Compound, Symmetry, System, Theory, Remark, Result
trigonal GaAlP2, P3m1, -, PET-OMAD-S (machine-learned potential), without LO-TO splitting, top optical phonon 430 cm⁻¹
CdI2, -, sheet, PBE+D3(BJ), -, ionization potential 6.28 eV